Task: estimate the QSGW result for tetragonal MgAl2Se4 [I-42m, no. 121] ((001) biaxial strain, ε = -1.5%).
Answer: calculated lowest direct band-gap energy E_dir 4.193 eV

Q: What does r2SCAN0 give for trigonal RbMgSbCl6 [P312, no. 149]?
A: The calculated lowest direct band-gap energy E_dir is 5.330 eV.

Q: What does DD-RSH-CAM give for In2Al2PAs3 [P3m1] (+1.2% biaxial strain in the (10-10) plane)?
A: The calculated lowest direct band-gap energy E_dir is 1.390 eV.

Task: estimate the r2SCAN+rVV10 result for trigonal RaPbWO6 [P312, no. 149].
Answer: calculated lowest direct band-gap energy E_dir 1.696 eV

Q: What does WC give for KClF6 [R-3] (+0.75% uniaxial strain along [11-20])?
A: The calculated lowest direct band-gap energy E_dir is 3.386 eV.

Task: estimate the r2SCAN result for monoclinic BiTe2 [C2/m, no. 12] (remark: doubtful: the gap is so narrow that the bands may be crossed or inverted).
Answer: calculated lowest direct band-gap energy E_dir 0.479 eV

Q: What does DD-PBE0 give for rhombohedral AlBN2 [R3m, no. 160] ((0001) biaxial strain, ε = +2%)?
A: The calculated lowest direct band-gap energy E_dir is 5.687 eV.

Task: estimate the HSE06 result for monoclinic FePS [P2_1/c, no. 14].
Answer: calculated lowest direct band-gap energy E_dir 1.758 eV

Q: What does r2SCAN give for orthorhombic Fr2MgTe2 [Ibam, no. 72]?
A: The calculated lowest direct band-gap energy E_dir is 2.597 eV.

Task: estimate the HSE06 result for trigonal AlB2P3 [P3m1, no. 156].
Answer: calculated lowest direct band-gap energy E_dir 2.197 eV

Q: What does B3LYP+SOC give for rhombohedral PdHgF6 [R-3, no. 148] (using the NiHgF6 cell parameters)?
A: The calculated lowest direct band-gap energy E_dir is 4.000 eV.

Q: What does r2SCAN+rVV10 give for rhombohedral SnPS3 [R-3, no. 148] (-3% axial strain along [11-20] at fixed cross-section)?
A: The calculated lowest direct band-gap energy E_dir is 1.930 eV.

Q: What does DD-r2SCANH give for monoclinic Rb2Zn2OSe2 [C2/m, no. 12]?
A: The calculated lowest direct band-gap energy E_dir is 3.920 eV.

Task: estimate the rev-vdW-DF2 result for orthorhombic InAl3AsP3 [Amm2, no. 38].
Answer: calculated lowest direct band-gap energy E_dir 1.116 eV

Q: What does LDA give for InAl2BAs4 [Amm2] (remark: doubtful: the gap is so narrow that the bands may be crossed or inverted)?
A: The calculated lowest direct band-gap energy E_dir is 0.097 eV.

Task: estimate the HSE06 result for Ag2VPO6 [C2/m] (-2% biaxial strain in the (010) plane).
Answer: calculated lowest direct band-gap energy E_dir 3.174 eV